{"compound": "HgBeTe2", "space_group": "I-42d", "method": "r2SCAN and r2SCAN+rVV10", "largest linear electro-optic coefficient [pm/V]": 9.39, "max. electro-optic FOM (n³r) [pm/V]": 288, "largest n³r divided by the dielectric constant along the field [pm/V]": 19.2}
{"compound": "ordered SrHf₀.₇₅Zr₀.₂₅O₃", "space_group": "P1̄", "system": "holes in the valence band", "method": "HSE06+SOC", "absolute Seebeck coefficient S(T = 900 K) at doping level N = 1e+18 cm⁻³ [μV K⁻¹]": 899, "absolute Seebeck coefficient S(T = 900 K) at doping level N = 1e+19 cm⁻³ [μV K⁻¹]": 700, "absolute Seebeck coefficient S(T = 900 K) at doping level N = 1e+20 cm⁻³ [μV K⁻¹]": 502, "absolute Seebeck coefficient S(T = 900 K) at doping level N = 1e+21 cm⁻³ [μV K⁻¹]": 304}
{"compound": "Ag₂TiTeO₆", "space_group": "R3", "system": "holes in the valence band", "method": "r2SCAN+SOC", "remark": "The undoped crystal's own electrons and holes change the coefficient by 10 μV/K or more up to 10¹⁸ per cm³ at 900 K, and the second set's often at heavier doping and lower temperature too. Those values hang on the gap, and on giving electrons and holes the same relaxation time. r2SCAN usually makes a gap too narrow. HSE06 gives these bands a gap of 2.41 eV", "maximum PF/τ at 300 K [×10¹⁰ W/(m K² s)]": 27, "maximum PF/τ at 600 K [×10¹⁰ W/(m K² s)]": 32, "maximum PF/τ at 900 K [×10¹⁰ W/(m K² s)]": 30}
{"compound": "SmCuS2", "space_group": "P21/c", "system": "at 300 K", "method": "DFT-r2SCAN", "cutoff frequency for 50% of the phonon heat transport [cm-1]": 38, "cutoff frequency for 90% of the phonon heat transport [cm-1]": 106}
{"compound": "MnAlSiO₅", "space_group": "Pnnm", "method": "r2SCAN+U", "Mn RMS displacement per axis at 298 K [Å]": 0.066, "Al RMS displacement per axis at 298 K [Å]": 0.061, "Si RMS displacement per axis at 298 K [Å]": 0.058, "O RMS displacement per axis at 298 K [Å]": 0.074}
{"compound": "SrH₄P₂O₆", "space_group": "P1̄", "system": "electrons as charge carriers", "method": "HSE06+SOC", "absolute Seebeck coefficient S(T = 900 K) at doping level N = 1e+18 cm⁻³ [μV K⁻¹]": -798, "absolute Seebeck coefficient S(T = 900 K) at doping level N = 1e+19 cm⁻³ [μV K⁻¹]": -600, "absolute Seebeck coefficient S(T = 900 K) at doping level N = 1e+20 cm⁻³ [μV K⁻¹]": -402, "absolute Seebeck coefficient S(T = 900 K) at doping level N = 1e+21 cm⁻³ [μV K⁻¹]": -204}
{"compound": "FeIr₂", "space_group": "Cmcm", "method": "DFT-r2SCAN", "remark": "without LO-TO splitting", "top zone-centre optical mode [cm-1]": 239}
{"compound": "Bi₃SbTe₆", "space_group": "R3̄m", "method": "HSE06+SOC", "Seebeck coefficient Sa of the undoped material at 300 K [μV K⁻¹]": 35, "Seebeck coefficient Sa of the undoped material at 600 K [μV K⁻¹]": 0, "Seebeck coefficient Sa of the undoped material at 900 K [μV K⁻¹]": -14, "c-axis Seebeck coefficient αc (undoped, T = 300 K) [μV K⁻¹]": 296, "c-axis Seebeck coefficient αc (undoped, T = 600 K) [μV K⁻¹]": 243, "c-axis Seebeck coefficient αc (undoped, T = 900 K) [μV K⁻¹]": 194}
{"compound": "Cs₂CaThTe₄", "space_group": "P2/m", "system": "at a temperature of 300 K", "method": "r2SCAN+rVV10", "κL along a [W m⁻¹ K⁻¹]": 1.4, "κL,b [W m⁻¹ K⁻¹]": 1.7, "c-axis phonon thermal conductivity kph [W m⁻¹ K⁻¹]": 1.4}
{"compound": "PdAl₂", "space_group": "Fm3̄m", "method": "DFT-r2SCAN", "F_vib(50 K) [meV atom⁻¹]": 38, "F_vib(100 K) [meV atom⁻¹]": 36, "F_vib(200 K) [meV atom⁻¹]": 21, "F_vib(298 K) [meV atom⁻¹]": -4, "F_vib(600 K) [meV atom⁻¹]": -121, "F_vib(1000 K) [meV atom⁻¹]": -336}
{"compound": "MnSbF₄", "space_group": "I4₁/amd", "method": "r2SCAN+U", "remark": "has imaginary modes; may be too low, without LO-TO splitting", "maximum phonon frequency [cm-1]": 467}
{"compound": "Ba₂ErCu₃O₆", "space_group": "P4/mmm", "method": "DFT-r2SCAN", "pressure shift rate of the highest-frequency vibrational mode [cm-1/GPa]": 7.0, "Gruneisen parameter of the highest phonon mode": 1.07, "minimum Grüneisen coefficient of vibrational modes with wavenumbers of at least 50 cm-1": 0.65, "bulk modulus B [GPa]": 96}